With RPBE, we obtain for Re/Cu(100) (single adatom) (remark: the same calculation in r2SCAN+rVV10 missed its lab check on metal adatoms; functionals disagree on its spin) an adatom adsorption energy, E_ads = E(slab+atom) − E(slab) − E(atom) of -2.683 eV.